First-principles data

| crystal | case | method | remark | charge state stable throughout the band gap of Si$_{0.75}$Ge$_{0.25}$ [e] |
|---|---|---|---|---|
| As on Si's site with added H near the interface of SiO2 on Si0.75Ge0.25(001) strained to Si | z = 3.5 Å into Si$_{0.75}$Ge$_{0.25}$, with z = 0 at interface 1 | TASK | one site in one model; shallow levels aren't counted; the passivant doesn't stay bonded at the defect; its depth differs with its charge | 0.00 |